NbP (niobium phosphide) [Fm-3m] by DFT-LDA → ΔH$_f$ -0.7 eV per atom
Ca3CrReSe7 [I4mm] by DFT (PBEsol) → mass per unit volume 5.265 g/cm^3, mean NN distance 2.590 angstrom, cell length a 4.259 angstrom, unit cell dimension c 31.69 angstrom, mean distance d$_{avg}$ of the 5 nearest atoms from the Cr site 2.414 angstrom